DFT results

## V$_2$Fe (#139), on the lattice of V2Ru
r2SCAN meta-GGA results
remark: doubtful
net spin moment: 0.09 μB per atom